crystal & space group & theory & result \\
\hline
orthorhombic V$_{5}$Cr & Cmmm & DFT-r2SCAN & modulus of rigidity (G) 35 GPa; elastic modulus 97 GPa \\
orthorhombic SrLu$_{2}$O$_{4}$ & Cmcm & DFT-HSE06 & computed smallest valence-to-conduction band separation at the same k-point 4.81 eV \\